Calculations on KCsP3 (Fmmm, No. 69) with HSE06 yield an Eg^HSE06 of 1.48 eV. Calculations on CoSn(BO3)2 (R-3) with HSE06 yield an Eg^HSE06 of 4.47 eV. With HSE06, we obtain for EuSiF6 (R-3m, No. 166) an Eg^HSE06 of 4.68 eV. With HSE06, we obtain for Cr4Na3O8 (R-3m, No. 166) an Eg^HSE06 of 1.31 eV. With HSE06, we obtain for OsPb2CaO6 (P2_1/c, No. 14) an Eg^HSE06 of 0.27 eV. Calculations on AgTiF6 (P21/c) with HSE06 yield an Eg^HSE06 of 1.46 eV. With HSE06, we obtain for PbFCl-type EuBrF (P4/nmm, No. 129) an Eg^HSE06 of 3.17 eV. With HSE06, we obtain for Cs2CuBeF6 (P21/m) an Eg^HSE06 of 4.75 eV.